| crystal | case | theory | remark | result |
|---|---|---|---|---|
| amorphous Al2O3 on amorphous InGaZnO4 | added N atom (bonded to 1 O at 1.54 Å, 1 Al at 1.87 Å, 1 Ga at 2.05 Å and 1 In at 2.26 Å; at the interface) at an O vacancy with added NH (charge +2; 1.4 Å into the amorphous InGaZnO4 from the interface) in a stack | r2SCAN ΔSCF on HSE06 geometries | atoms' shifts narrowly missed their lab check; one small model of the interface; includes a wider rearrangement of the stack; the passivant doesn't stay bonded at the defect | core-level N 1s binding energy (from the valence band maximum of amorphous InGaZnO4, calibrated to one measured line) 397.25 eV |
| (0001)-oriented β-Si₃N₄ with surface concentrations of 6.0 × 10¹⁴ NH₂/cm² and 6.0 × 10¹⁴ NH/cm² | surface N atom (bonded to 2 H and Si, and to Al of the adsorbate; donating an H bond to N; level with the adsorbate-free surface's top heavy atom) beside intact adsorbed AlMe2(OiPr), adsorbate coverage of 0.67 per nm² | PBEsol ΔSCF on r2SCAN+rVV10 geometries | its lab check passed, but had no case like this | core-level N 1s binding energy (from the vacuum level of the adsorbate-free surface, calibrated to one measured line) 402.83 eV; core-level N 1s binding-energy shift (relative to the substrate's own line) 2.28 eV |
| amorphous HfO₂/amorphous SiO₂ stack sandwiched between TiN(001) electrodes with 1.7 additional oxygen atoms/nm² | N atom (bonded to 5 Ti at 2.03 to 2.13 Å; 3.5 Å from the defect's centre; in the electrode's outer plane against the amorphous HfO2) at Si on Hf's site (3.4 Å into the amorphous HfO2 from the electrode's outer plane) in a stack | PBEsol ΔSCF on r2SCAN geometries | atoms' shifts narrowly missed their lab check; one small model of the interface; includes a wider rearrangement of the stack | core-level N 1s binding energy (from the Fermi level, calibrated to one measured line) 396.84 eV; core-level N 1s binding-energy shift (relative to the mean line inside the electrode without the defect) -0.56 eV; initial-state part of the N 1s shift (relative to the mean line inside the electrode without the defect) -0.51 eV; final-state (screening) part of the N 1s shift (relative to the mean line inside the electrode without the defect) -0.05 eV |
| Ru(0001) with a quarter monolayer of atomic oxygen adsorbed at hcp hollows in a (2×2) arrangement | N atom (bonded to 3 F, and to Ru of the surface) of intact adsorbed NF3, adsorbate coverage of 0.99 per nm² | PBEsol ΔSCF on r2SCAN+rVV10 geometries | its lab check passed, but had no case like this; at best metastable, as a reacted form is lower | core-level N 1s binding energy (from the Fermi level, calibrated to one measured line) 405.00 eV |